Simulation summary

When K2LiTe2 (#12) is calculated with r2SCAN+rVV10, the electron effective mass at 18° from [10−1] is 0.20 mₑ, the electron effective mass me* along the b direction is 2.0 mₑ and the electron effective mass at 12° from [101] is 4.6 mₑ.

When LaIrIn2 (Cmcm) is calculated with r²SCAN, the nearest-neighbour Ir–In distance is 2.83 angstrom and the nearest-neighbour La–Ir distance is 2.86 angstrom.